Computed values

CsHoSiS4 [P212121] | r²SCAN+rVV10 and r²SCAN | largest longitudinal e 0.00 C/m² | largest longitudinal d 0.2 pC/N | largest shear d 3.0 pC/N | size of hydrostatic d 0.0 pC/N | largest longitudinal g 3.2 mV m/N | largest thickness coupling k2 0.0 %
β-NaLiSO4 | r²SCAN | largest longitudinal e 0.11 C/m² | largest longitudinal d 2.1 pC/N | largest shear d 4.3 pC/N | size of hydrostatic d 1.1 pC/N | largest longitudinal g 40.3 mV m/N | largest thickness coupling k2 0.2 %
ZrTiMoO6 [Pc] | r²SCAN+U and HSE06 | largest longitudinal e 1.21 C/m² | largest longitudinal d 2.7 pC/N | largest shear d 5.1 pC/N | size of hydrostatic d 2.9 pC/N | largest longitudinal g 6.5 mV m/N | largest thickness coupling k2 0.8 %
β-Li3PO4 [Pmn21] | r²SCAN | largest longitudinal e 0.64 C/m² | largest longitudinal d 6.1 pC/N | largest shear d 8.2 pC/N | size of hydrostatic d 0.2 pC/N | largest longitudinal g 108 mV m/N | largest thickness coupling k2 5.3 %
half-Heusler LiZnAs [F-43m] | r²SCAN | largest longitudinal e 0.79 C/m² | largest longitudinal d 7.6 pC/N | largest shear d 13.2 pC/N | size of hydrostatic d 0.0 pC/N | largest longitudinal g 50.7 mV m/N | largest thickness coupling k2 3.3 %
ScIn2AlO6 [R3] | r²SCAN | largest longitudinal e 1.55 C/m² | largest longitudinal d 6.4 pC/N | largest shear d 5.3 pC/N | size of hydrostatic d 5.0 pC/N | largest longitudinal g 41.8 mV m/N | largest thickness coupling k2 5.9 %
brownmillerite Sr2In2O5 | r²SCAN | largest longitudinal e 0.94 C/m² | largest longitudinal d 9.5 pC/N | largest shear d 15.2 pC/N | size of hydrostatic d 0.1 pC/N | largest longitudinal g 61.5 mV m/N | largest thickness coupling k2 3.5 %
Gd3FeAlS7 [P63] | r²SCAN and HSE06 | largest longitudinal e 1.04 C/m² | largest longitudinal d 14.4 pC/N | largest shear d 15.2 pC/N | size of hydrostatic d 5.4 pC/N | largest longitudinal g 91.8 mV m/N | largest thickness coupling k2 7.0 %
Ca2YSbO6 [R3] | r²SCAN | largest longitudinal e 1.54 C/m² | largest longitudinal d 12.7 pC/N | largest shear d 11.7 pC/N | size of hydrostatic d 5.7 pC/N | largest longitudinal g 77.4 mV m/N | largest thickness coupling k2 8.7 %
CaAg2SiSe4 [I222] | r²SCAN+rVV10 and r²SCAN | largest longitudinal e 0.52 C/m² | largest longitudinal d 22.4 pC/N | largest shear d 54.4 pC/N | size of hydrostatic d 0.0 pC/N | largest longitudinal g 147 mV m/N | largest thickness coupling k2 3.1 %
half-Heusler GdPtSb | r²SCAN and HSE06 | largest longitudinal e 0.35 C/m² | largest longitudinal d 3.8 pC/N | largest shear d 6.5 pC/N | size of hydrostatic d 0.0 pC/N | largest longitudinal g 24.1 mV m/N | largest thickness coupling k2 0.5 %
RbOH [Cmc21] | r²SCAN | largest longitudinal e 0.11 C/m² | largest longitudinal d 7.5 pC/N | largest shear d 11.5 pC/N | size of hydrostatic d 3.0 pC/N | largest longitudinal g 93.3 mV m/N | largest thickness coupling k2 0.4 %
BiTeO4 [C2] | r²SCAN | largest longitudinal e 2.97 C/m² | largest longitudinal d 40.0 pC/N | largest shear d 94.1 pC/N | size of hydrostatic d 14.2 pC/N | largest longitudinal g 77.0 mV m/N | largest thickness coupling k2 15.7 %
RbGeB3O7 [Pna21] | r²SCAN | largest longitudinal e 0.14 C/m² | largest longitudinal d 2.2 pC/N | largest shear d 6.1 pC/N | size of hydrostatic d 1.6 pC/N | largest longitudinal g 44.1 mV m/N | largest thickness coupling k2 0.4 %
GaTe [R3m] | r²SCAN+rVV10 and r²SCAN | largest longitudinal e 0.13 C/m² | largest longitudinal d 2.5 pC/N | largest shear d 4.8 pC/N | size of hydrostatic d 1.9 pC/N | largest longitudinal g 34.5 mV m/N | largest thickness coupling k2 0.2 %
SnGeVO6 [P42nm] | r²SCAN+U and HSE06 | largest longitudinal e 0.14 C/m² | largest longitudinal d 0.5 pC/N | largest shear d 1.2 pC/N | size of hydrostatic d 0.0 pC/N | largest longitudinal g 2.9 mV m/N | largest thickness coupling k2 0.0 %
MnTi2GeO6 [R3] | r²SCAN+U and HSE06 | largest longitudinal e 2.14 C/m² | largest longitudinal d 23.7 pC/N | largest shear d 46.9 pC/N | size of hydrostatic d 2.5 pC/N | largest longitudinal g 64.8 mV m/N | largest thickness coupling k2 6.6 %
Ca2ScAlSe5 [Cmc21] | r²SCAN | largest longitudinal e 0.85 C/m² | largest longitudinal d 21.5 pC/N | largest shear d 23.1 pC/N | size of hydrostatic d 13.8 pC/N | largest longitudinal g 119 mV m/N | largest thickness coupling k2 7.4 %
wurtzite ZnTe [P63mc] | r²SCAN+rVV10 and r²SCAN | largest longitudinal e 0.10 C/m² | largest longitudinal d 1.0 pC/N | largest shear d 0.9 pC/N | size of hydrostatic d 0.7 pC/N | largest longitudinal g 11.5 mV m/N | largest thickness coupling k2 0.1 %
ordered Cd0.5Zn0.5O [Pna21] | r²SCAN | largest longitudinal e 1.45 C/m² | largest longitudinal d 23.8 pC/N | largest shear d 32.3 pC/N | size of hydrostatic d 1.5 pC/N | largest longitudinal g 156 mV m/N | largest thickness coupling k2 11.3 %
MgIn2O4 [P4122] | r²SCAN | largest longitudinal e 0.00 C/m² | largest longitudinal d 0.0 pC/N | largest shear d 0.1 pC/N | size of hydrostatic d 0.0 pC/N | largest longitudinal g 0.0 mV m/N | largest thickness coupling k2 0.0 %
ZnInAlSe4 [I-4] | r²SCAN+rVV10 and r²SCAN | largest longitudinal e 0.22 C/m² | largest longitudinal d 3.3 pC/N | largest shear d 5.9 pC/N | size of hydrostatic d 0.0 pC/N | largest longitudinal g 39.1 mV m/N | largest thickness coupling k2 0.6 %
YBiO3 [R3c] | r²SCAN | largest longitudinal e 3.87 C/m² | largest longitudinal d 93.4 pC/N | largest shear d 169 pC/N | size of hydrostatic d 54.5 pC/N | largest longitudinal g 166 mV m/N | largest thickness coupling k2 51.1 %
SrLaFeRuO6 [Pc] | r²SCAN+U and HSE06 | largest longitudinal e 0.41 C/m² | largest longitudinal d 1.9 pC/N | largest shear d 2.8 pC/N | size of hydrostatic d 1.3 pC/N | largest longitudinal g 7.6 mV m/N | largest thickness coupling k2 0.2 %